First-principles data

When a film of Si$_2$CN$_4$(100) (Aea2) on CuInTe$_2$(110) (I$\bar{4}$2d) is calculated with r2SCAN+rVV10, the ideal work of separation is 0.729 J m⁻², the minimum interfacial distance is 2.09 angstrom and the interface dipole potential step ΔV is 0.739 eV.
When a film of TiSi$_2$(111) (Fddd) on Ru(0001) (P6$_3$/mmc) is calculated with r2SCAN+rVV10, the ideal work of separation is 4.15 J m⁻², the minimum interfacial distance is 2.24 angstrom and the junction contact potential is -0.566 eV.
We ran r2SCAN+rVV10 on a film of TiSi$_2$(010) (Fddd) on AuSn(10$\bar{1}$0) (P6$_3$/mmc), lattice match 4 and found that its ideal work of separation is 1.78 J m⁻², its minimum interfacial distance is 2.46 angstrom and its junction contact potential is 0.181 eV.
We ran r2SCAN+rVV10 on a film of ZrTe$_3$(001) (P2$_1$/m) on W(100) (Im$\bar{3}$m), lattice match 4 and found that its ideal work of separation is 2.50 J m⁻², its minimum interfacial distance is 2.65 angstrom and its junction contact potential is 0.506 eV.
When a film of InSe(0001) (P$\bar{6}$m2) on CaCrO$_4$(100) (I4$_1$/amd) is calculated with r2SCAN+rVV10, the ideal work of separation is 0.268 J m⁻², the minimum interfacial distance is 3.03 angstrom and the interface dipole potential step ΔV is -0.0318 eV.
When a film of NbN(100) (Fm$\bar{3}$m) on KNbO$_3$(010) (Amm2) is calculated with r2SCAN+rVV10 (remark: this method failed a lab check: work of separation), the ideal work of separation is 1.40 J m⁻².
When C2/c LaNbO4(22-1) on I41/a SrMoO4(112) is calculated with r2SCAN+rVV10, the ideal work of separation is 1.86 J m⁻², the minimum interfacial distance is 2.51 angstrom and the interface dipole potential step ΔV is 0.193 eV.
We ran r2SCAN+rVV10 on a film of MoO$_3$(100) (Pnma) on SrMg$_2$As$_2$(0001) (P$\bar{3}$m1) and found that its ideal work of separation is 1.07 J m⁻², its minimum interfacial distance is 1.97 angstrom and its interface dipole potential step ΔV is 2.69 eV.
When a film of Ca$_3$GeO(121) (Imma) on Ca$_3$SnO(110) (Pm$\bar{3}$m) is calculated with r2SCAN+rVV10, the ideal work of separation is 2.13 J m⁻², the minimum interfacial distance is 2.37 angstrom and the interface dipole potential step ΔV is -0.169 eV.
When a film of Zr(10$\bar{1}$0) (P6$_3$/mmc) on Pd$_2$Si(10$\bar{1}$0) (P$\bar{6}$2m), lattice match 4 is calculated with r2SCAN+rVV10, the ideal work of separation is 4.09 J m⁻², the minimum interfacial distance is 2.58 angstrom and the junction contact potential is -0.802 eV.
We ran r2SCAN+rVV10 on a film of ThTe(110) (Pm$\bar{3}$m) on Ti$_2$AlN(0001) (P6$_3$/mmc) and found that its ideal work of separation is 2.72 J m⁻², its minimum interfacial distance is 2.81 angstrom and its junction contact potential is -2.24 eV.
We ran r2SCAN+rVV10 on a film of RbNdS$_2$(0001) (R$\bar{3}$m) on HfS$_2$(0001) (P$\bar{3}$m1) and found that its ideal work of separation is 0.301 J m⁻², its minimum interfacial distance is 3.24 angstrom and its interface dipole potential step ΔV is -3.04 eV.
When a film of Sn(100) (I4$_1$/amd) on Sb$_2$Te$_3$(0001) (R$\bar{3}$m), lattice match 2 is calculated with r2SCAN+rVV10 (remark: this method failed a lab check: work of separation), the ideal work of separation is 0.449 J m⁻².
We ran r2SCAN+rVV10 on P42/mnm GeO2(100) on Fm-3m NaCl(100) and found that its ideal work of separation is 0.201 J m⁻², its minimum interfacial distance is 2.80 angstrom and its interface dipole potential step ΔV is -0.00897 eV.
When Fm-3m Xe(110) on F-43m YNiSb(110) is calculated with r2SCAN+rVV10, the ideal work of separation is 0.274 J m⁻², the minimum interfacial distance is 3.35 angstrom and the interface dipole potential step ΔV is -0.950 eV.
When a film of ZrS$_3$(001) (P2$_1$/m) on CuAlS$_2$(110) (I$\bar{4}$2d), lattice match 2 is calculated with r2SCAN+rVV10, the ideal work of separation is 0.167 J m⁻², the minimum interfacial distance is 2.56 angstrom and the interface dipole potential step ΔV is -0.659 eV.
When a film of Pt(111) (Fm$\bar{3}$m) on Ta$_2$C(01$\bar{1}$1) (P$\bar{3}$m1) is calculated with r2SCAN+rVV10, the ideal work of separation is 4.62 J m⁻², the minimum interfacial distance is 2.25 angstrom and the junction contact potential is 1.29 eV.
When a film of K$_2$S(110) (Fm$\bar{3}$m) on InP(110) (F$\bar{4}$3m) is calculated with r2SCAN+rVV10, the ideal work of separation is 0.649 J m⁻², the minimum interfacial distance is 2.58 angstrom and the interface dipole potential step ΔV is -2.35 eV.
We ran r2SCAN+rVV10 on a film of MoO$_2$(010) (P2$_1$/c) on Ti$_2$AlN(0001) (P6$_3$/mmc) and found that its ideal work of separation is 4.31 J m⁻², its minimum interfacial distance is 1.87 angstrom and its junction contact potential is 1.36 eV.
When a film of KTaO$_3$(110) (Pm$\bar{3}$m) on Si$_3$N$_4$(10$\bar{1}$0) (P6$_3$/m) is calculated with r2SCAN+rVV10, the ideal work of separation is 1.45 J m⁻², the minimum interfacial distance is 1.66 angstrom and the interface dipole potential step ΔV is -1.67 eV.
We ran r2SCAN+rVV10 on Pm-3m ScAl3(100) on Cmce Ba2PdF6(100) (remark: this method failed a lab check: work of separation) and found that its ideal work of separation is 1.48 J m⁻².
When a film of Ho$_2$O$_3$(110) (Ia$\bar{3}$) on Bi$_4$Ge$_3$O$_{12}$(110) (I$\bar{4}$3d) is calculated with r2SCAN+rVV10, the ideal work of separation is 1.77 J m⁻², the minimum interfacial distance is 1.81 angstrom and the interface dipole potential step ΔV is -0.918 eV.
When R-3m Ge4As2Te7(0001) on F-43m GaAs(111)A, fit 2 is calculated with r2SCAN+rVV10, the ideal work of separation is 0.444 J m⁻², the minimum interfacial distance is 2.97 angstrom and the interface dipole potential step ΔV is -0.315 eV.
When a film of BaO(100) (Fm$\bar{3}$m) on Sr$_2$ZnN$_2$(110) (I4/mmm), lattice match 3 is calculated with r2SCAN+rVV10, the ideal work of separation is 0.544 J m⁻², the minimum interfacial distance is 2.72 angstrom and the interface dipole potential step ΔV is -1.22 eV.
When Rh(001) on ZnTiO$_3$(10$\bar{1}$4) is calculated with r2SCAN+rVV10 (remark: this method failed a lab check: a work of adhesion's change between two substrates), the ideal work of separation is 1.56 J m⁻², the work of adhesion (lesser of the work of separation and twice the metal surface energy) is 1.56 J m⁻² and the Young's contact angle is 119 degrees.
We ran r2SCAN+rVV10 on a film of CaCd$_2$Sb$_2$(0001) (P$\bar{3}$m1) on BaTiO$_3$(100) (P4mm) and found that its ideal work of separation is 0.855 J m⁻², its minimum interfacial distance is 2.37 angstrom and its interface dipole potential step ΔV is 0.125 eV.
When a film of WSe$_2$(0001) (P6$_3$/mmc) on MgPSe$_3$(0001) (R$\bar{3}$) is calculated with r2SCAN+rVV10, the ideal work of separation is 0.285 J m⁻², the minimum interfacial distance is 3.63 angstrom and the interface dipole potential step ΔV is 0.00290 eV.
We ran r2SCAN+rVV10 on a film of AuZn(100) (Pm$\bar{3}$m) on Ba$_2$ZnBi$_2$(010) (Ibam) (remark: this method failed a lab check: work of separation) and found that its ideal work of separation is 1.33 J m⁻².
We ran r2SCAN+rVV10 on a film of TaN(100) (Fm$\bar{3}$m) on Ta$_2$C(0001) (P$\bar{3}$m1) and found that its ideal work of separation is 3.96 J m⁻², its minimum interfacial distance is 2.34 angstrom and its junction contact potential is -1.97 eV.
We ran r2SCAN+rVV10 on Pm-3m Fe4N(100) on Fm-3m Al(100) and found that its ideal work of separation is 4.12 J m⁻², its minimum interfacial distance is 2.43 angstrom and its junction contact potential is -0.140 eV.
When P21/c LaTaO4(100) on P42/mnm SnO2(100) is calculated with r2SCAN+rVV10, the ideal work of separation is 0.917 J m⁻², the minimum interfacial distance is 2.27 angstrom and the interface dipole potential step ΔV is -2.03 eV.
We ran r2SCAN+rVV10 on orthorhombic Ag2BaSnSe4(100)/cubic Rb3AuO(110) and found that its ideal work of separation is 0.480 J m⁻², its minimum interfacial distance is 1.82 angstrom and its interface dipole potential step ΔV is 3.11 eV.